Simulation summary

| Formula | Symmetry | System | Functional | Remark | Result |
|---|---|---|---|---|---|
| LaP5 | P21/m | +1.5% biaxial strain in the (001) plane | GGA-PBEsol | doubtful: this method may have relaxed the cell to another structure than the given one | elastic strain energy 3.805 meV atom⁻¹; average in-plane stress (σxx + σyy)/2 (tensile > 0) 2.021 GPa |
| Cu1 Ru1 Zn4 | P6/mmm | - | SevenNet-0 (machine-learned potential) | - | single-crystal elastic constant C44 19.90 GPa |